DFT results

| formula | space group | case | method | remark | surface energy γ [J/m2] |
|---|---|---|---|---|---|
| Y4ScCu5 | P4/mmm | (101) surface, 13.3 Å film | HSE12s | doubtful: it includes the strain energy of another functional's geometry | 1.42 |
| TiTaO4 | #14 | (001) surface plane, 10.1 Å film | r2SCAN+rVV10 | doubtful: it includes the strain energy of another functional's geometry | 1.59 |
| LaPt4CuGa2 | #166 | (11-20) surface plane, 4.2 Å film | PET-OMat-S (machine-learned potential) | - | 1.13 |
| LuO2 | #12 | (010) surface plane, 7.1 Å film | optB88-vdW | doubtful: it includes the strain energy of another functional's geometry | 1.71 |